When Mn₃Co₂ (No. 15) is calculated with DFT (r2SCAN), the formation energy is 0.40 eV atom⁻¹.
When Nb₃Te (No. 223) is calculated with RPA@r2SCAN, the formation energy is -0.26 eV atom⁻¹.
When LiLa₂ReO₆ (No. 14) is calculated with hybrid DFT (HSE06), the formation energy is -2.70 eV atom⁻¹.
We ran vdW-DF2 on NaLi₃Au₄Br₈ (No. 166) (remark: doubtful: it includes the strain energy of another functional's geometry) and found that its formation energy is -1.06 eV atom⁻¹.
We ran DFT-PBEsol on Sc₄GaC₂Bi (No. 187) and found that its formation energy is -0.65 eV atom⁻¹.
We ran DFT (r2SCAN) on YTiF₆ (No. 225) and found that its formation energy is -3.98 eV atom⁻¹.
We ran DFT-PBEsol on In₄GaAsSb₄ (No. 44) and found that its formation energy is -0.09 eV atom⁻¹.
We ran DFT-PBEsol on Cs₂AgAuBr₂Cl₄ (No. 69) and found that its formation energy is -1.12 eV atom⁻¹.